Simulation summary

r2SCAN-D4/SMD//B3LYP-D4 with no outer waters run on aqueous conversion of [La(C2H4NO2)(H2O)8]²⁺ (tricapped trigonal prismatic, singlet, ligand bound by 1 carboxyl O) to [La(C2H4NO2)(H2O)7]²⁺ (dodecahedral, singlet, ligand bound by 1 carboxyl O), balanced by liquid water; ligand, in any protonation state: glycinate (remark: not checked against measurements) finished: standard Gibbs energy change at 25 °C = -5.0 kJ/mol
r2SCAN-D4//ωB97X-D3(BJ) run on the gas-phase dissociative ionization e⁻ + Al(NMe2)3 → Al(NMe2)2⁺ + NMe2 + 2 e⁻ (remark: not checked against measurements) finished: thermochemical threshold energy at 0 K = 10.06 eV
HSE06 ΔSCF on r2SCAN+rVV10 geometries run on bare α-Al2O3(0001), O atom (bonded to Mo, and to Al of the surface) of intact adsorbed MoOCl4, coverage 0.73 per nm² (remark: its lab check passed, but had no case like this; partly dissociated, with a bond stretched by over 18%; a bond of the surface opens; less sure, as electrons probably drifted into a level that the hole pulls down) finished: core-level O 1s binding energy (from the vacuum level of the adsorbate-free surface, calibrated to one measured line) = 537.55 eV, core-level O 1s binding-energy shift (relative to the substrate's own line) = 2.31 eV
transition-state theory on rev-vdW-DF2//r2SCAN+rVV10 (no better than guessing on published processes) run on (2×1)-reconstructed Ge(100) with each dimer atom capped by a single H compared with amorphous SiO2 bearing 4.1 OH/nm², initial uptake of Ge2H6 with no inhibitor, precursor partial pressure 10 Pa (remark: this method missed its lab check on sticking probabilities; first steps on ideal surfaces, not a film's selectivity; one patch of a glass that a learned potential made; the slab has a lower form; this approach missed its lab check on selectivity; uptake on H-terminated Ge may be too low) finished: log10 of the uptake rate on H-terminated Ge over that on SiO2 (400 °C) = 0.2, log10 of the uptake rate on H-terminated Ge over that on SiO2 (500 °C) = 0.3, log10 of the uptake rate on H-terminated Ge over that on SiO2 (600 °C) = 0.3
RPBE on r2SCAN+rVV10 geometries run on single Ir adatom on a free-standing pristine 1T-PtSe2 monolayer (remark: the same calculation in r2SCAN+rVV10 missed its lab check; may not be converged; a lower state that displaces an atom of the sheet isn't counted) finished: binding energy (at its deepest site, against the free atom, positive if bound) = 3.83 eV
PBEsol run on monoclinic (P21/c) ZrO2 with Gd on 6.25% of the cation sites and compensating vacancies on 1.56% of the O sites, clamped to the polar phase's (001) plane at 0% biaxial strain, in its own lowest orientation, one quasi-random Zr30Gd2O63 cell (remark: not checked against measurements) finished: shortest edge of the pseudocubic cell = 5.077 Å, middle edge of the pseudocubic cell = 5.262 Å, longest edge of the pseudocubic cell = 5.323 Å
harmonic transition-state theory on rev-vdW-DF2 run on reaction Hf(CH3NCH2)(N(CH3)2)* → Hf(N(CH3)2)* + CH3NCH2* on Si-terminated HfSi(210) (axes b < c < a) (remark: this method missed its lab check on barriers) finished: log10 of the forward rate constant in s⁻¹ (200 °C) = -3.5, log10 of the forward rate constant in s⁻¹ (300 °C) = -0.4, log10 of the forward rate constant in s⁻¹ (400 °C) = 1.8, log10 of the backward rate constant in s⁻¹ (300 °C, per site at unit coverages) = 10.5
r2SCAN with semicore states run on a-In2O3, In atom (bonded to 6 O at 2.05 to 2.47 Å), defect-free quenched configuration #1 (remark: such values missed their lab check, which had only other elements; a learned potential made the glass) finished: quadrupole coupling C_Q of ¹¹⁵In = 229 MHz
rev-vdW-DF2 run on Al(N(CH3)2)3 adsorbed on Al/Rh-terminated RhAl(110) precovered with 12.4 F per nm², 1.77 nm² cell (remark: this method missed its lab check on clean surfaces; the surface itself rearranges; the layer rearranges into a higher form than its reference, and a lower one may exist; an adsorbed state may be short-lived; the layer has a lower arrangement that the search missed; may include a further rebuilding of the surface; it binds differently on the clean surface) finished: change in adsorption energy from the clean surface (positive if weaker) = 0.10 eV
r2SCAN ΔSCF run on low-density non-crystalline InGaZnO4 (mass density 5.53 g/cm³), O atom (of those within 4 Å) whose 1s level changes most at an O vacancy holding one H (charge +1) (remark: not checked against measurements; a learned potential made the glass; without the cell's charged background, about 0.2 eV higher per unit of positive charge; some sites aren't minima in HSE06; some sites include a lasting rearrangement of the glass) finished: core-level O 1s binding-energy shift (relative to its element's mean in the defect-free film, mean over 24 sites) = 0.16 eV, core-level O 1s binding-energy shift (relative to its element's mean in the defect-free film, lowest of 24 sites) = -0.81 eV, core-level O 1s binding-energy shift (relative to its element's mean in the defect-free film, highest of 24 sites) = 1.38 eV, core-level O 1s binding-energy shift (relative to its element's mean in the defect-free film, mean over the 4 sites where it's bonded to 3 In and 1 Zn) = -0.05 eV, core-level O 1s binding-energy shift (relative to its element's mean in the defect-free film, mean over the 5 sites where it's bonded to 1 In, 1 Ga and 1 Zn) = -0.03 eV
RPBE ΔSCF on r2SCAN+rVV10 geometries run on bare Rh(111) slab, O atom (bonded to S, and to Rh of the surface) of intact adsorbed SOCl2, coverage 1.01 × 10¹⁴ cm⁻² (remark: not checked against measurements; at best metastable, as a reacted form is lower) finished: core-level O 1s binding-energy shift (relative to O bonded to S in gaseous SOCl2, after adding the adsorbate-free surface's work function) = -3.12 eV
PBEsol on HSE06 geometries run on Si2N2O (disilicon dinitride oxide) in Cmc21, #36, point defect Cu_{Si}, charge +1, spin 2, about C1 symmetry, nucleus: Si with 1 O at 1.61 Å and 3 N at 1.70 to 1.76 Å, 3.0 Å from the atom with the most spin (remark: the isotropic part lacks core polarization) finished: isotropic ²⁹Si hyperfine coupling a = 5.65 MHz, axial ²⁹Si hyperfine coupling b (A∥ = a + 2b) = 0.23 MHz
LAK + Landauer transport run on Si at the symmetric Σ5 (210)[001] tilt GB in Mo (bcc), taking the place of molybdenum atoms, 1.13 solute atoms per square nanometre (remark: the same calculation in r2SCAN missed its lab check on pure metals' clean boundaries; may not be converged) finished: specific resistance added to the clean boundary's = 0.024 fΩ m², specific resistance = 1.02 fΩ m², mean electron reflection probability = 54.2 %, Landauer conductance per area = 0.5339 ×10¹⁵ S/m²
r2SCAN+rVV10 run on otherwise H-passivated Si(110) surface, reaction GeCl2(g) → GeCl2* (addition to dangling bonds; the Ge atom bridges the two sites) at two bonded surface atoms (bare Si and bare Si), 1.25 nm² surface cell (remark: not checked against measurements) finished: reaction energy (from the separated reactants to the product) = -1.55 eV
RPBE//rev-vdW-DF2 run on reaction Ta(CH3NCH2)* → Ta* + CH3NCH2* on N-terminated ε-TaN(10-11) finished: activation barrier from the adsorbed reactant = 1.61 eV
RPBE run on HfSi2 (hafnium disilicide) in Cmcm, #63, point defect O_{i} (remark: not checked against measurements) finished: formation energy relative to that of O's most stable site (extreme Hf-rich limit, where a native defect costs no energy) = 0.95 eV, formation energy relative to that of O's most stable site (extreme Si-rich limit, where a native defect costs no energy) = 0.55 eV, formation energy relative to that of O's most stable site (chemical potentials midway between their two extremes) = 0.52 eV
RPBE run on interstitial N at the coincidence interface of Si-terminated CoSi2(111) with N-terminated wurtzite AlN(000-1), 1 solute per 1.10 nm², 9:13 surface unit cell match, twist angle 13.9°, AlN strain 0.7% and 0.7% (remark: not checked against measurements; an idealized interface, with no sites tried inside the AlN) finished: segregation energy from an interstitial site in bulk CoSi2 (negative if bound) (most stable site) = -1.99 eV
one-shot HSE06 on r2SCAN+rVV10 orbitals and geometries run on a free-standing (100) film of 8 cation layers cut from tetragonal (P42/nmc) HfO2, indexed on a 3.6 × 3.6 × 5.2 Å cell, with 1 × (O added as a peroxide) on each face per 37 Å² cell (remark: not checked against measurements; it may have no barrier to the lower form; rough, as the bare film leaves this phase; only metastable) finished: energy change from the bare film (per O added as a peroxide, taking up O2, negative if favorable) = 1.164 eV
HSEsol run on rutile GeO2 in P42/mnm, Al on Ge's site, in its lowest form at each charge (remark: not checked against measurements) finished: lowest principal value of the elastic dipole (positive if it expands the crystal) (charge -1, Fermi level at the valence band top) = -1.9 eV, middle principal value of the elastic dipole (positive if it expands the crystal) (charge -1, Fermi level at the valence band top) = -0.8 eV, highest principal value of the elastic dipole (positive if it expands the crystal) (charge -1, Fermi level at the valence band top) = 2.3 eV
rev-vdW-DF2//r2SCAN+rVV10 run on GaMe3 adsorbed on Si0.5Ge0.5(100)-(2×1), with one Cl on each dimer atom, molecularly adsorbed at 0.82 per nm² (remark: not checked against measurements; one random arrangement of the alloy; at best metastable, as a reacted form is lower in r2SCAN+rVV10) finished: adsorption energy (negative if bound) = -0.34 eV
PBEsol run on tetragonal (P42/nmc) HfO2 with Y on 6.25% of the cation sites and Ta on 6.25% of the cation sites, stress-free, one quasi-random Hf28Y2Ta2O64 cell (remark: not checked against measurements; the tetragonal cell is distorted, and is tetragonal only on average) finished: shortest edge of the pseudocubic cell = 5.068 Å, middle edge of the pseudocubic cell = 5.069 Å, longest edge of the pseudocubic cell = 5.178 Å
harmonic transition-state theory on r2SCAN+rVV10//rev-vdW-DF2 run on reaction SiH3SiH2SiH2* → SiH2SiH2* + SiH3* on Ru/Si-terminated CsCl-type RuSi(110) (remark: the same calculation in rev-vdW-DF2 missed its lab check on barriers; a bond is so stretched that an adsorbate may be little more than its pieces; the saddle has no imaginary mode on a rigid slab; an earlier saddle may be higher; further bonds break past the saddle) finished: log10 of the backward rate constant in s⁻¹ (300 °C, per site at unit coverages) = 4.1
r2SCAN+rVV10 run on AlEt3 adsorbed on bare Co(0001), coverage 1.19 per nm², intact (remark: partly dissociated, with a bond stretched by over 18%; at best metastable, as a reacted form is lower in r2SCAN+rVV10) finished: shortest bond from adsorbate Al to surface Co = 2.45 Å, shortest bond from adsorbate C to surface Co = 2.12 Å, shortest bond from adsorbate H to surface Co = 1.86 Å, largest change in Al-C bond length on adsorption = 0.518 Å, largest change in C-H bond length on adsorption = 0.039 Å
DD-PBE0 on r2SCAN geometries run on an extra Na atom in densified amorphous SiO2, charge +1, Fermi level at mid-gap, mean over cells' lowest sites (remark: not checked against measurements; the glass is a bond-switching model) finished: solution energy (against a free Na atom) = -3.36 eV
rev-vdW-DF2//r2SCAN+rVV10 run on NH2/NH-terminated amorphous Si3N4 (4.3 NH2/nm², 4.3 NH/nm²), reaction N-H* + Hf(MeCp)2Me(OMe) → N-Hf(MeCp)2(OMe)* + CH4 (Hf(MeCp)2Me(OMe) = methoxo(methyl)bis(methylcyclopentadienyl)hafnium) at a full inhibitor layer of acetic acid (bound by AcOH + NH2* → C2H3O2* + NH3; 4.3 per nm²), 1.16 nm² supercell (remark: not checked against measurements; a spectator ligand has slipped on or left its metal; its edge-sharing tetrahedra may be unusually reactive; one patch of a glass that a learned potential made; the slab has a lower form) finished: transition-state energy (relative to the separated reactants) = 1.97 eV, activation barrier (from the adsorbed state) = 2.71 eV, shift of the transition-state energy by the inhibitor (inhibited less uninhibited surface, each at its best site) = 1.79 eV, reaction energy (from the separated reactants to the adsorbed products) = 0.83 eV, reaction energy (from the separated reactants to the separated products) = -0.14 eV
r2SCAN ΔSCF run on wurtzite BeO in P63mc, F on O's site next to a vacancy of O, charge +1, atom: O with 4 Be at 1.59 to 1.67 Å, 2.7 Å from the defect (remark: such values missed their lab check) finished: core-level O 1s binding-energy shift (relative to the perfect crystal) = 0.69 eV, initial-state part of the O 1s shift (relative to the perfect crystal) = 0.80 eV, final-state (screening) part of the O 1s shift (relative to the perfect crystal) = -0.11 eV
PBEsol + Boltzmann transport run on AlB2-type VB2 in P6/mmm (remark: the same calculation in r2SCAN missed its lab check) finished: phonon-limited resistivity at 673 K (along a) = 23.6 μΩ cm, phonon-limited resistivity at 673 K (along c) = 18.1 μΩ cm, phonon-limited resistivity at 673 K (averaged over directions) = 21.4 μΩ cm
r2SCAN run on WSi2 (tungsten disilicide) in I4/mmm, #139, freestanding [100]-oriented nanowire, 0.57 nm in diameter,, wire stoichiometry W2Si4, 6 atoms in the 1D unit cell (remark: partly reconstructed from the ideal cut) finished: mean change in bond length on relaxing from the ideal cut = 0.3 %, largest distance between nuclei across the wire = 4.8 Å
transition-state theory on r2SCAN+rVV10 run on OH-terminated amorphous SiO2 (4.1 OH nm⁻²), reaction O-H* + Hf(NMe2)4 → O-Hf(NMe2)3* + HNMe2 (Hf(NMe2)4 = tetrakis(dimethylamido)hafnium) at a full inhibitor layer of methanesulfonic acid (bound by MeSO3H + OH* → CH3SO3* + H2O; 3.4 per nm²), less one molecule per cell,, 1.45 nm² periodic slab, gas held at 10 Pa (remark: not checked against measurements; an unconfirmed saddle; one patch of a glass that a learned potential made; the slab has a lower form; with estimated vibrations) finished: Arrhenius activation energy of the reaction from the adsorbed state (250 °C) = 0.06 eV, log10 of the prefactor of the reaction from the adsorbed state in s⁻¹ (250 °C) = 13.1, log10 of the rate constant of the reaction from the adsorbed state in s⁻¹ (250 °C) = 12.5, log10 of the reverse rate constant in s⁻¹ (250 °C) = 10.0, log10 of the reaction probability per collision (250 °C) = -3.4
r2SCAN+rVV10 run on tetragonal (P42/nmc) HfO2 with Sc on 9.38% of the cation sites and P on 9.38% of the cation sites, stress-free, one quasi-random Hf26Sc3P3O64 cell (remark: the tetragonal cell is distorted, and is tetragonal only on average) finished: volume per cation site = 32.91 Å³
HSE06-D3(BJ)//r2SCAN+rVV10 run on a-AlF3, reaction Al* + 3 F* + CH4(g) → Al vacancy + AlF2(CH3)(g) + HF(g) at a top Al atom (originally bonded to 5 F), 1.39 nm² surface cell (remark: r2SCAN+rVV10 missed its lab check on which materials etch; one site of one small amorphous model) finished: overall reaction energy per atom removed = 5.56 eV
ωB97X-D3(BJ) run on gaseous ReOCl2, name: dichlorooxorhenium finished: Re-O distance = 1.642 Å, Re-Cl distance (center to ligand) = 2.214 Å, Cl-Re-Cl angle = 122 degrees, Cl-Re-O angle = 119 degrees